Cu$_{2}$O (space group Fd-3m); vdW-DF3-opt2; total energy with respect to the Pn-3m structure: 222.1 meV atom⁻¹
FeF$_{4}$ (space group Cmmm), uniaxial strain ∥ [100]: +1.5%; rVV10 (remark: not the ground state; doubtful: the cell may not be fully relaxed); maximum phonon frequency at Γ (simulation cell): 744.2 cm-1; largest atomic spin magnetic moment: 3.014 μB; energy relative to the unstrained structure: 0.053 meV atom⁻¹; uniaxial normal stress (compression negative): -0.091 GPa
Ta$_{3}$In (space group P4/mmm), (100) biaxial strain, ε = -2.4%; MS2; V/N: 18 Å3/atom
HgZn$_{5}$Se$_{2}$Te$_{4}$ (space group P3m1); DFT-PBEsol; lowest zone-centre optic mode frequency (negative when imaginary): 21.22 cm-1; orientation-averaged phonon thermal conductivity at room temperature: 3.326 W m-1 K-1; in-plane (⊥ c) lattice thermal conductivity at room temperature: 4.072 W m-1 K-1; average lattice thermal conductivity of the isotopically pure crystal at room temperature: 3.401 W m-1 K-1
CoSb$_{3}$ (space group Im-3), at p = 1.5 GPa; DD-RSH-CAM (remark: doubtful: the k-points may have missed a band edge, or a crossing of bands); calculated VBM–CBM gap: 0.8 eV; vs lab value: CoSb3 (skutterudite, Im-3) at ambient pressure: band gap = 0.2 eV (approximate)
IrBiS (space group Pca2$_{1}$); PET-OMAD-S (machine-learned potential); lowest zone-centre optic mode frequency (negative when imaginary): 87.17 cm-1; orientation-averaged phonon thermal conductivity at room temperature: 16.73 W m-1 K-1; average lattice thermal conductivity of the isotopically pure crystal at room temperature: 16.87 W m-1 K-1
HfTi$_{4}$NbN$_{6}$ (space group P4/mmm); HISS; calculated VBM–CBM gap: 0.0 eV
HfZrTiTeO5 (space group P1); r2SCAN+D3(BJ); directionally averaged hole effective mass (harmonic mean): 1.190 mₑ
Y$_{2}$CuGa (space group Fm-3m); PET-OMAD-S (machine-learned potential) (remark: without LO-TO splitting); highest optical phonon frequency at Γ: 160 cm-1
Hf$_{2}$AlSi$_{2}$ (space group Immm), (010) biaxial strain, ε = +1.6%; DFT-PBEsol; electronic DOS in a window of about ±0.2 eV centered on the Fermi energy: 0.416 states/eV per atom; energy relative to the unstrained structure: 6.664 meV atom⁻¹; average in-plane normal stress (+ tensile, − compressive): 3.908 GPa
Pb3ZnSTe3 (space group Amm2); DFT-r2SCAN; lowest zone-centre optic mode frequency (negative when imaginary): 26.81 cm-1
ordered CsSr$_{0.5}$Ca$_{0.5}$Cl$_{3}$ (space group Fm-3m); DD-RSH-CAM; calculated minimum direct band gap: 8.512 eV
TiNbWAl (space group Cmm2); DFT-HSE06; calculated VBM–CBM gap: 0.0 eV
Y$_{2}$In$_{2}$GaN$_{5}$ (space group R-3m), constrained to the Sc$_{2}$In$_{2}$GaN$_{5}$ lattice; DD-PBE0+SOC; calculated VBM–CBM gap: 2.5 eV
Ti$_{6}$As (space group P-31m); DFT-PBEsol; lowest zone-centre optic mode frequency (negative when imaginary): -40.96 cm-1
Nb$_{3}$Ru (space group Fm-3m); AM05; lowest zone-centre optic mode frequency (negative when imaginary): 196.3 cm-1